DFT results

| crystal | space group | system | method | remark | result |
|---|---|---|---|---|---|
| TiMo | Imma | - | r2SCAN | - | lowest optical phonon at the zone centre (negative if imaginary) 169.0 cm⁻¹; electron-phonon coupling constant λ 0.776; electrons' mean free path at 300 K 2.963 nm |
| monoclinic CaSe3 | #7 | constrained to the BaSe3 lattice | r2SCANh+SOC | doubtful: it relaxed to a cell whose proportions differ from the given one's by over 8% | computed smallest direct gap 1.594 eV |